pristine MgO(100), surface Mg atom (bonded to 5 O, and to B of the adsorbate; level with the adsorbate-free surface's top heavy atom; one of 2 alike) beside reacted B2H6 (rearranged), coverage 0.71 per nm² by HSE06 ΔSCF on r2SCAN+rVV10 geometries (remark: its lab check passed, but had no case like this; other products may be lower) => Mg 2p3/2 CLS relative to the substrate component 0.80 eV